Computed values

According to TASK, a Ga vacancy near the interface between HfO₂ and GaAs(110) (distance 3.3 Å into GaAs from interface 2, (110) lower face of GaAs meeting HfO₂, site coordinated by 4 As) (remark: one site in one model; a metastable level in HSE06; a broken-symmetry spin state; the same calculation in HSE06 missed its lab check) has a transition level above valence band of GaAs (-1/-2) of 0.26 eV.
According to HISS, a near-interface arsenic vacancy in the Al₂O₃/Ga-terminated GaAs(001) stack (depth 7.6 Å into GaAs from interface 1 (top cation-terminated GaAs(001)/Al₂O₃ interface), bonded to 4 Ga) (remark: one site in one model; a metastable level in HSE06; the defect moves or rebonds away from this site; not converged with the cell's size; the same calculation in HSE06 missed its lab check) has a transition level above valence band of GaAs (-1/-2) of 1.39 eV and a transition level above valence band of GaAs (-2/-3) of 0.67 eV.
According to DFT (r2SCAN), interstitial H in the near-interface region of a pseudomorphic Al₀.₂₅Ga₀.₇₅As/GaAs(001) heterostructure (5.7 Å from interface 1 toward the GaAs bulk, bonded to 1 As and 1 Ga when q = +1, to 1 Ga when q = -1) (remark: one site in one model; a metastable level in HSE06; its depth differs with its charge; the same calculation in HSE06 missed its lab check) has a transition level above valence band of GaAs (0/-1) of 0.22 eV.
At the HISS level, a single arsenic vacancy near the interface of fully strained In₀.₅Ga₀.₅P on (001)-oriented GaAs (depth 4.9 Å in GaAs from interface 1, 4 Ga nearest neighbours) (remark: one site in one model; a metastable level in HSE06; the same calculation in HSE06 missed its lab check) shows a transition level above valence band of GaAs (+3/+2) of 0.25 eV, a transition level above valence band of GaAs (+2/+1) of 0.05 eV, a transition level above valence band of GaAs (+1/0) of 1.00 eV and a transition level above valence band of GaAs (0/-1) of 0.96 eV.